orthorhombic Po2Th (space group Pnma, orthorhombic) was studied in r²SCAN, where its volume per atom equals 39.3 Å^3/atom.

trigonal ordered Li3Ba0.5Ca1.5PN4 (space group P-3m1, trigonal) was studied in r²SCAN, where its ε_elec from r2SCAN equals 5.08.

monoclinic La2O6Te (space group P21, monoclinic) was studied in r²SCAN, where its G equals 36 GPa and its E equals 94 GPa.

Within r²SCAN, trigonal C6Cr3Te4 (space group P-3m1, trigonal) is found to have a G of 30 GPa and an E of 75 GPa.

Within r2SCAN+rVV10, the (201) surface of tetragonal PbPtTl (space group P4/nmm, tetragonal) is found to have an E_vac − E_F of 4.03 eV.

Within r²SCAN, the (10-10) surface of hexagonal BeCo3Ge3Ni2 (space group P63/mmc, hexagonal) is found to have a surface energy per unit area of 1.47 J m-2.

Mg2ZrNi (space group Cmcm) was studied in r²SCAN, where its mass per unit volume equals 4.23 g/cm³, its ΔE vs. competing phases equals 4 meV/atom, its cohesive energy (E_coh) equals 3.67 eV per atom and its D(E_F) equals 0.43 per eV per atom.

monoclinic Br4GdNa (space group P2/c, monoclinic) was studied in HSE06, where its calculated minimum direct band gap equals 5.23 eV.